DFT results

amorphous InGaZnO4, O atom (bonded to 1 In, 1 Ga and 1 Zn; 3.45 Å from the defect) at interstitial H (charge -1; as a hydroxyl; nearest metals Ga at 2.5 Å, Ga at 2.5 Å, Ga at 2.8 Å, Ga at 2.9 Å and In at 3.0 Å) by r2SCAN (remark: not checked against measurements; a learned potential made the glass; metals trap two of the electrons, and in HSE06 such forms are almost never as stable as charge +1; includes a lasting rearrangement of the glass; without the cell's charged background, about 0.2 eV higher per unit of positive charge; with the core hole its sign may differ) => initial-state O 1s core-level binding energy shift relative to the O average in the defect-free film -0.37 eV, initial-state ΔBE(O 1s) vs. the same atom without the defect -0.16 eV
amorphous multicomponent oxide with In, Ga and Zn cations in a mole ratio of 1:1:2, O atom (bonded to 1 In and 3 Zn; 3.22 Å from the defect) at an O vacancy holding one H (charge +1; as H on metal; the missing O was bonded to 1 Ga and 2 Zn; nearest metals Zn at 1.7 Å, Zn at 1.8 Å, Ga at 2.6 Å, Zn at 3.1 Å and Ga at 3.2 Å) by r2SCAN (remark: not checked against measurements; a learned potential made the glass; without the cell's charged background, about 0.2 eV higher per unit of positive charge; with the core hole its sign may differ) => initial-state O 1s core-level binding energy shift relative to the O average in the defect-free film -0.26 eV, initial-state ΔBE(O 1s) vs. the same atom without the defect -0.05 eV
In2O3 with an amorphous structure, O atom (bonded to 4 In; 2.35 Å from the defect) at an O vacancy (charge +2; the missing O was bonded to 3 In; nearest metals In at 2.2 Å, In at 2.6 Å, In at 2.7 Å, In at 3.4 Å and In at 3.7 Å) by r2SCAN (remark: not checked against measurements; a learned potential made the glass; includes a lasting rearrangement of the glass; without the cell's charged background, about 0.2 eV higher per unit of positive charge; with the core hole its sign may differ) => initial-state O 1s core-level binding energy shift relative to the O average in the defect-free film 0.83 eV, initial-state ΔBE(O 1s) vs. the same atom without the defect 0.61 eV
amorphous multicomponent oxide with In, Ga and Zn cations in a mole ratio of 1:3:6, O atom (bonded to 1 In, 1 Ga and 2 Zn; to 1 In, 1 Ga and 1 Zn without the defect; 3.00 Å from the defect) at an O vacancy holding one H (charge -1; as H on metal; the missing O was bonded to 2 In, 1 Ga and 1 Zn; nearest metals In at 2.0 Å, Zn at 2.0 Å, Ga at 2.5 Å, In at 2.6 Å and Zn at 3.1 Å) by r2SCAN (remark: not checked against measurements; a learned potential made the glass; the structure isn't a minimum in HSE06; metals trap two of the electrons, and in HSE06 such forms are almost never as stable as charge +1; includes a lasting rearrangement of the glass; without the cell's charged background, about 0.2 eV higher per unit of positive charge; with the core hole its sign may differ) => initial-state O 1s core-level binding energy shift relative to the O average in the defect-free film -0.65 eV, initial-state ΔBE(O 1s) vs. the same atom without the defect 0.04 eV
amorphous multicomponent oxide with In, Ga and Zn cations in a mole ratio of 4:1:1, O atom (bonded to 3 In; 3.07 Å from the defect) at an O vacancy (charge 0; the missing O was bonded to 3 In and 1 Zn; nearest metals Zn at 1.9 Å, In at 2.0 Å, In at 2.1 Å, In at 2.3 Å and In at 3.7 Å) by r2SCAN (remark: not checked against measurements; a learned potential made the glass; it may ionize in a larger cell; with the core hole its sign may differ) => initial-state O 1s core-level binding energy shift relative to the O average in the defect-free film -0.58 eV, initial-state ΔBE(O 1s) vs. the same atom without the defect 0.21 eV
amorphous InZnO_x (In/Zn = 1/1), O atom (bonded to 3 In; 2.88 Å from the defect) at interstitial H (charge +1; as a hydroxyl; nearest metals In at 2.5 Å, In at 2.6 Å, In at 2.9 Å, In at 3.2 Å and Zn at 3.2 Å) by r2SCAN (remark: not checked against measurements; a learned potential made the glass; includes a lasting rearrangement of the glass; without the cell's charged background, about 0.2 eV higher per unit of positive charge; with the core hole its sign may differ) => initial-state O 1s core-level binding energy shift relative to the O average in the defect-free film -0.20 eV, initial-state ΔBE(O 1s) vs. the same atom without the defect -0.09 eV
amorphous In-Zn oxide (In:Zn = 1:5), O atom (bonded to 1 In and 3 Zn; 2.73 Å from the defect) at interstitial H (charge -1; as H on metal; nearest metals Zn at 1.6 Å, In at 2.1 Å, Zn at 2.6 Å, Zn at 3.2 Å and Zn at 3.2 Å) by r2SCAN (remark: not checked against measurements; a learned potential made the glass; usually not the lowest form at this charge; without the cell's charged background, about 0.2 eV higher per unit of positive charge; with the core hole its sign may differ) => initial-state O 1s core-level binding energy shift relative to the O average in the defect-free film 0.23 eV, initial-state ΔBE(O 1s) vs. the same atom without the defect -0.21 eV
amorphous multicomponent oxide with In, Ga and Zn cations in a mole ratio of 5:1:6, O atom (neighbours Zn at 1.88 Å (which has 4 O), In at 2.02 Å (5 O), In at 2.12 Å (6 O); 3.77 Å from the defect) at an O vacancy holding one H (charge +1; as H on metal; the missing O was bonded to 1 In, 1 Ga and 2 Zn; nearest metals Zn at 1.9 Å, In at 2.0 Å, Ga at 2.9 Å, Zn at 3.5 Å and Zn at 3.6 Å) by r2SCAN (remark: not checked against measurements; a learned potential made the glass; includes a lasting rearrangement of the glass; without the cell's charged background, about 0.2 eV higher per unit of positive charge; with the core hole its sign may differ) => initial-state O 1s core-level binding energy shift relative to the O average in the defect-free film -0.77 eV, initial-state ΔBE(O 1s) vs. the same atom without the defect -0.74 eV